Calculated properties

Formula & Symmetry & Case & Method & Remark & Surface energy [J/m2] \\
\hline
Cu1 Fr1 O1(100) surface & #63 & 12.2 Å thin film & HISS+SOC & doubtful: it includes the strain energy of another functional's geometry & 0.19 \\
Nb5WMn4 & P4/mmm & (110) surface, 4.3 Å film & r²SCAN & - & 2.74 \\
Co1 Ga1 Sc2(110) surface & #225 & 9.0 Å thin film & SOGGA & not the ground state; doubtful: it includes the strain energy of another functional's geometry & 1.43 \\
FePd3Cu & Cmcm & (001) surface, 3.9 Å film & PBEsol+SOC & - & 1.97 \\